Compound & Space group & Method & Remark & Result \\
\hline
FePd2 & I4/mmm & r²SCAN & - & formation energy -0.2 eV per atom \\
NiCoScF7 & Pna21 & r²SCAN+U+rVV10 & - & atomic volume 11 A^3/atom \\
La2V5Sb3 & Cmcm & r²SCAN+rVV10 & - & formation energy -0.6 eV per atom \\
Ca2MgO3 & P21/m & r²SCAN & - & magnetic moment per atom 0.0 Bohr magnetons per atom \\
InAl2As3 & Imm2 & r²SCAN & - & shear modulus G 39 GPa; modulus of elasticity in tension 99 GPa \\
Rb3Fe2GaO6 & P21 & r²SCAN & - & crystal density 4.39 g/cm3; energy relative to competing phases 14 meV/atom; cohesive energy (E_coh) 4.47 eV per atom \\
MnRuO3(SO4) & P-1 & r²SCAN+U+rVV10 & - & crystal density 4.60 g/cm3; DOS(E_F) 0.04 per eV per atom \\
HfTi2O6(110) & C2/m & r²SCAN & perhaps lowered by a distortion & specific surface energy 0.9 J m⁻² \\
TlAg2AsS4 & I-42m & r²SCAN & - & theoretical VBM–CBM gap 1.2 eV \\
CoSnF4 & P21/c & r²SCAN+U+rVV10 & - & atomic volume 14 A^3/atom \\
HgBeTe2 & I-42d & HSE & - & theoretical direct gap E_g^dir 1.91 eV \\
SrV2O4Se2 & C2/m & r²SCAN & - & crystal density 4.26 g/cm3; energy relative to competing phases 159 meV/atom; cohesive energy (E_coh) 5.21 eV per atom \\